Calculated properties

LDA gives NiGe<sub>2</sub>P<sub>3</sub> (Cm) a theoretical VBM–CBM gap of 0.00 eV.
MACE-MPA-0 (machine-learned potential) gives La<sub>2</sub>RuAlO<sub>6</sub> (R-3) an enthalpy of formation of -2.83 eV/atom.
r²SCAN gives AlB2-type VB2 (P6/mmm) (-0.8% biaxial strain in the (0001) plane) (remark: without LO-TO splitting) a maximum zone-center phonon frequency (no LO-TO splitting) of 968 1/cm.
r2SCAN+rVV10 predicts that Li<sub>2</sub>ReBr<sub>6</sub> (P-31m) (remark: not the ground state) has a cell parameter a of 6.539 angstrom, a unit cell dimension c of 6.222 angstrom, a density of 4.897 g/cc and a mean NN distance of 2.560 angstrom.
PET-OMat-S (machine-learned potential) predicts that RuNi<sub>3</sub>Cu<sub>4</sub> (P-4m2) has a shear modulus (VRH average) of 61.68 GPa, a Hill Young's modulus E<sub>H</sub> of 165.5 GPa, an elastic constant C<sub>11</sub> of 220.3 GPa, an elastic constant C<sub>12</sub> of 141.6 GPa, an elastic constant C<sub>13</sub> of 157.1 GPa and an elastic constant C<sub>33</sub> of 216.0 GPa.
HSE06 predicts that Li<sub>3</sub>BiO<sub>4</sub> (I-43m) (using the Li<sub>3</sub>NbO<sub>4</sub> cell parameters) has a K<sub>0</sub> of 135 GPa.
GGA-PBEsol gives HfSiGe<sub>2</sub>O<sub>8</sub> (C2/m) a transverse sound velocity v<sub>t</sub> of the polycrystalline aggregate of 4.397 km s⁻¹ and a Debye characteristic temperature from elastic data of 683.0 K.
rVV10 predicts that USbSe (P4/nmm) has an enthalpy of formation of -0.87 eV/atom.
r2SCAN+D4 predicts that rock-salt GaTe has a theoretical VBM–CBM gap of 0.00 eV. In experiments on GaTe (layered, C2/m), the band gap is 1.8 eV (0 K).
HSE06 gives C<sub>8</sub>H<sub>32</sub>B<sub>6</sub>CrO<sub>2</sub> (P2<sub>1</sub>/c) (at 3 gigapascals) (remark: not the ground state; doubtful: the run may have ended in a false, metastable or unconverged electronic or spin state) a theoretical VBM–CBM gap of 3.38 eV.
HSE03 predicts that Mo<sub>2</sub>Co<sub>5</sub>Rh (Amm2) has a theoretical VBM–CBM gap of 0.00 eV.
AM05 gives V<sub>4</sub>W<sub>5</sub> (C2/m) a theoretical VBM–CBM gap of 0.00 eV.
HSE06 predicts that PbCd<sub>3</sub>S<sub>2</sub>Se<sub>2</sub> (R3m) has a volume per atom of 29.4 Å³ per atom.
r²SCAN predicts that WCrO<sub>6</sub> (P4/nmm) has a theoretical VBM–CBM gap of 0.00 eV.
SCAN+rVV10 predicts that MoGa<sub>6</sub> (Fm-3m) has an enthalpy of formation of 0.07 eV/atom.
HSE06 gives RaIrPdSe<sub>6</sub> (P-6m2) (remark: doubtful: it includes the strain energy of another functional's geometry) an enthalpy of formation of -0.44 eV/atom.
r²SCAN gives Mg<sub>4</sub>Pd<sub>3</sub>Cu (R-3m) an enthalpy of formation of -0.55 eV/atom.
r²SCAN predicts that Rb<sub>2</sub>NiH<sub>4</sub> (I4/mmm) has a shear modulus (VRH average) of 7.24 GPa, a Hill Young's modulus E<sub>H</sub> of 18.80 GPa, an elastic constant C<sub>11</sub> of 22.65 GPa, an elastic constant C<sub>12</sub> of 10.82 GPa and an elastic constant C<sub>13</sub> of 10.73 GPa.
r²SCAN gives Ru2Hf2C3 (C2/m) (on the lattice of Cr2Hf2C3) a density of states within about 0.2 eV of the Fermi energy of 0.491 states/eV per atom.
mBJ gives wolframite-type MgWO<sub>4</sub> (P2/c) (ε = +1.5% along [100], all other strain components zero) a reciprocal of the direction-averaged inverse hole effective mass of 2.954 m_e.
optPBE-vdW gives Sc<sub>7</sub>Fe<sub>2</sub>Te<sub>2</sub> (Imm2) a theoretical VBM–CBM gap of 0.00 eV.
GGA-PBEsol gives Pb<sub>2</sub>GaNbO<sub>6</sub> (Fm-3m) a volume per atom of 12.4 Å³ per atom.
GGA-PBEsol gives ZnY<sub>2</sub>GeN<sub>4</sub> (I-42m) a K<sub>0</sub> of 127 GPa.
HSE06 gives PbSiGe2 (Amm2) (+1.6% uniaxial strain along [100], other dimensions held) a density of states within about 0.2 eV of the Fermi energy of 0.038 states/eV per atom.
r²SCAN predicts that Ti<sub>3</sub>TaSn<sub>2</sub> (P-3m1) has a volume per atom of 18.2 Å³ per atom.
GGA-PBEsol predicts that MgV<sub>4</sub>Co<sub>5</sub> (P4/mmm) has a volume per atom of 12.1 Å³ per atom.
r2SCAN+D3(BJ) predicts that HCl (Pnma) (at 3 GPa) has a reciprocal of the direction-averaged inverse hole effective mass of 1.137 m_e.
optB88-vdW predicts that TiVCu (Cmmm) (using the HfTiCu cell parameters) has a net spin moment of 0.30 Bohr magnetons per atom.
r²SCAN gives HfZr<sub>5</sub>C<sub>6</sub> (C2/m) a cell parameter a of 5.756 angstrom, a lattice parameter b of 9.969 angstrom, a unit cell dimension c of 5.757 angstrom, a density of 7.535 g/cc, a mean NN distance of 2.341 angstrom and a β (conventional cell) of 109.5 °.
SCAN+rVV10 gives Rb<sub>3</sub>NbO<sub>4</sub> (I-42m) (remark: doubtful: it includes the strain energy of another functional's geometry) an enthalpy of formation of -2.39 eV/atom.
GGA-PBEsol predicts that SrPtCuGa<sub>2</sub> (P4/nmm) (under biaxial strain of +0.5% in the (001) plane) (remark: doubtful) has a density of states within about 0.2 eV of the Fermi energy of 0.507 states/eV per atom.
HSE06 gives Ti4Co3IrP4 (P-43m) an E<sub>onset</sub> (α = 10 μm⁻¹) of 2.879 eV, a reflectance at 589 nm of 37.80 %, a refractive index at 589 nm of 4.193, a refractive index at 193 nm of 1.560 and an absorption index k at 193 nm of 2.495.